DFT results

We ran LAK on r2SCAN geometries on an O atom (bonded to 3 In and 1 Ga; 2.86 Å from the defect) at interstitial H (charge +1; as a hydroxyl; nearest metals In at 2.6 Å, In at 2.6 Å, In at 2.8 Å, Ga at 3.3 Å and In at 3.3 Å) in a-InGaZnO4 (remark: such values missed their lab check; a learned potential made the glass) and found that its ¹⁷O quadrupolar coupling constant C_Q is 4.43 MHz.